## C54 TiGe$_{2}$
LDA results
remark: doubtful: it includes the strain energy of another functional's geometry
ΔH$_{f}$: -0.53 eV/atom

## trigonal ordered Hg$_{0.5}$Mg$_{0.5}$S in #156
PBEsol results
hole eff. mass (directional harmonic avg.): 0.301 m₀